r²SCAN predicts that orthorhombic SrSnO3 [Pnma] has an electron effective mass m* of 0.37 m0. r²SCAN gives the tin oxide Sn3O4 [P21/c] an electron effective mass m* of 0.62 m0. r2SCAN+D4 gives Hg(SeCN)2 [P21/c] an electron effective mass m* of 1.36 m0. r²SCAN predicts that CdCuSi3As5 [P1] has an electron effective mass m* of 0.19 m0. r²SCAN predicts that the silver indium sulfide AgInS2 [R-3m] has an electron effective mass m* of 0.36 m0. r2SCAN+rVV10 gives ZnSiSbAs [Cc] an electron effective mass m* of 0.29 m0. r²SCAN gives AcGaGeO5 [Pbam] an electron effective mass m* of 0.31 m0. r²SCAN gives KScO2 [R-3m] an electron effective mass m* of 0.83 m0. r²SCAN gives InPbIBr2 [P-1] an electron effective mass m* of 0.87 m0. r²SCAN predicts that the barium zinc thorium oxide BaZn2ThO5 [P4/mmm] has an electron effective mass m* of 0.34 m0. r2SCAN+U gives CrNi2SbO6 [R3] an electron effective mass m* of 0.45 m0. r²SCAN gives the rubidium lithium cadmium oxide RbLiCdO2 [C2/m] an electron effective mass m* of 0.39 m0.